Simulation summary

1. Sc3RuIr2Pb3 (space group P-62m): PET-OMAD-S (machine-learned potential) E_f -0.45 eV/atom
2. Ge₄SeTe₃ (space group Cm, monoclinic): SCAN (remark: doubtful: it includes the strain energy of another functional's geometry) E_f -0.07 eV/atom
3. Al₈PtAgGd₂Ge₄ (space group C2/m, monoclinic): SevenNet-l3i5 (machine-learned potential) E_f -0.50 eV/atom
4. AgCu₂Au (space group I4̄m2, tetragonal): RPA@r2SCAN E_f -0.01 eV/atom
5. In₂Au (space group I4/mcm, tetragonal): MACE-MPA-0 (machine-learned potential) E_f -0.16 eV/atom; vs experiment: In2Au (Fm-3m): formation enthalpy -18 kcal/mol (298.15 K)
6. AlNiMoTa (space group F4̄3m, cubic): PBEsol E_f -0.14 eV/atom
7. cesium hexafluorobromate(V) (space group R3̄m, rhombohedral): r2SCAN E_f -1.62 eV/atom
8. ZrY₄N₅ (space group I4/m, tetragonal): r2SCAN-L E_f -1.93 eV/atom
9. AlFeSc₂C (space group P4/mmm, tetragonal): r2SCAN+rVV10 E_f -0.41 eV/atom
10. Ga₃Ba₄Si (space group Pmm2, orthorhombic): LDA (remark: doubtful: it includes the strain energy of another functional's geometry) E_f -0.38 eV/atom
11. AuRuTi₄ (space group P4/mmm, tetragonal): SevenNet-0 (machine-learned potential) E_f -0.49 eV/atom
12. HgAu₂SiS₃Se (space group Cm, monoclinic): PBEsol E_f -0.20 eV/atom
13. LiC₂Se₂ (space group C2/m, monoclinic): HSE06 E_f 0.07 eV/atom
14. Bi₂Sb₂Se₃Te₃ (space group R3m, rhombohedral): rev-vdW-DF2 E_f -0.25 eV/atom
15. Zn₂SnCaO₄ (space group P2/m, monoclinic): MACE-MPA-0 (machine-learned potential) E_f -1.64 eV/atom
16. Cu2TlIn5P4S4 (space group I-42m): HSE06 E_f -0.40 eV/atom